DFT results

gas-phase dissociative electron attachment e⁻ + HfCl3(OEt) → HfCl2(OEt)⁻ + Cl / r²SCAN-D4//ωB97X-D3(BJ) (remark: not checked against measurements) / thermodynamic threshold energy at 0 K: 4.55 eV
gas-phase dissociative electron attachment e⁻ + SnMe(NMe2)2 → Sn(NMe2)2⁻ + CH3 / PBE0-D3(BJ)//ωB97X-D3(BJ) (remark: not checked against measurements) / thermodynamic threshold energy at 0 K: 0.49 eV
the gas-phase dissociative electron attachment e⁻ + SnH2(thf) → SnH2⁻ + THF, thf: tetrahydrofuran / ωB97M-V//ωB97X-D3(BJ) (remark: not checked against measurements) / thermodynamic threshold energy at 0 K: -0.42 eV
the gas-phase dissociative ionization e⁻ + Si(CH2Ph)F3 → SiF3 + CH2Ph⁺ + 2 e⁻ / r²SCAN-D4//ωB97X-D3(BJ) (remark: not checked against measurements) / thermodynamic threshold energy at 0 K: 10.76 eV
gas-phase DEA pathway from Ni(PF3)3 to the fragment anion PF3⁻ and its neutral counterpart Ni(PF3)2 / B2GP-PLYP-D3(BJ)//ωB97X-D3(BJ) (remark: not checked against measurements) / thermodynamic threshold energy at 0 K: 2.14 eV
the gas-phase dissociative electron attachment e⁻ + ZrF3(NMe2) → ZrF2(NMe2) + F⁻ / PBE0-D3(BJ)//ωB97X-D3(BJ) (remark: not checked against measurements) / thermodynamic threshold energy at 0 K: 3.28 eV
gas-phase dissociative ionization e⁻ + SiCl3(OtBu) → SiCl3 + OtBu⁺ (rearranged) + 2 e⁻ / r²SCAN-D4//ωB97X-D3(BJ) (remark: not checked against measurements) / thermodynamic threshold energy at 0 K: 10.68 eV
the gas-phase dissociative electron attachment e⁻ + RuO3F2 → RuO3F + F⁻ / PBE0-D3(BJ)//ωB97X-D3(BJ) (remark: not checked against measurements; the double hybrid and the other functionals disagree) / thermodynamic threshold energy at 0 K: -1.52 eV
dissociative electron capture by AuBr to give Au + Br⁻ in the gas phase / ωB97M-V//ωB97X-D3(BJ) (remark: not checked against measurements) / thermodynamic threshold energy at 0 K: -0.68 eV
the gas-phase dissociative electron attachment e⁻ + SnF2Br2 → SnFBr2 + F⁻ / PBE0-D3(BJ)//ωB97X-D3(BJ) (remark: not checked against measurements) / thermodynamic threshold energy at 0 K: 1.16 eV
gas-phase dissociative electron attachment e⁻ + Ru(allyl)I(CO)3 → Ru(allyl)I(CO)2⁻ + CO / PBE0-D3(BJ)//ωB97X-D3(BJ) (remark: not checked against measurements) / thermodynamic threshold energy at 0 K: -0.56 eV
gas-phase ion-pair formation e⁻ + PhNO2 → Ph⁺ + NO2⁻ + e⁻, parent molecule: nitrobenzene / B2GP-PLYP-D3(BJ)//ωB97X-D3(BJ) (remark: not checked against measurements) / thermodynamic threshold energy at 0 K: 9.10 eV